Calculated properties

Crystal  Case  Functional  Remark  Lower bound on the uptake rate on Mo(110) relative to that on SiO2 at 250 °C, as log10  Lower bound on the uptake rate on Mo(110) relative to that on SiO2 at 350 °C, as log10  Upper limit of the common logarithm of the uptake rate on Mo(110) divided by that on SiO2, 250 °C  Upper limit of the common logarithm of the uptake rate on Mo(110) divided by that on SiO2, 350 °C
clean Mo(110) surface versus an a-SiO2 surface with 4.1 OH groups per nm²  initial uptake of bis(tert-butylimido)bis(dimethylamido)molybdenum after the inhibitor bis(dimethylamino)dimethylsilane (100 Pa; a layer with a one-molecule gap in each cell wherever it stays), precursor pressure at the surface 10 Pa  transition-state theory on r²SCAN+rVV10 (no better than guessing on published processes)  this method missed its lab check on sticking probabilities; first steps on ideal surfaces, not a film's selectivity; one patch of a glass that a learned potential made; the limits are for a further step that takes 1 s or no time; the slab has a lower form; this approach missed its lab check on selectivity; uptake on Mo(110) is rough; uptake on SiO2 is rough  5.4  2.7  7.8  8.5